Calculated properties

compound	space group	case	theory	remark	result	measured
YSc2InN4	I-4m2	+2% biaxial strain in the (001) plane	DFT (PBE)	doubtful	mean high-frequency relative permittivity 10.44; directionally averaged long-wavelength refractive index 3.231	-
rock-salt potassium hydride	-	-	DFT (PBEsol)	-	mean high-frequency relative permittivity 2.854; directionally averaged long-wavelength refractive index 1.689; birefringence Δn (ne − no) 0.000	refractive index 1.453 (cubic, at 589 nm)